Simulation summary

PBEsol ΔSCF on r2SCAN+rVV10 geometries gives a C atom (in a molecule with no bond to the surface; bonded to H and 2 C; one of 5 alike) of intact adsorbed PhSH on am-SiO2 with a surface OH concentration of 4.1 per nm² (coverage 0.69 per nm²) (remark: its lab check passed, but had no case like this; one small patch, and a learned potential made the glass; the surface is metastable, as it has a lower form) an EB(C 1s) (adsorbate-free surface E_vac = 0, calibrated to one experimental line) of 289.64 eV.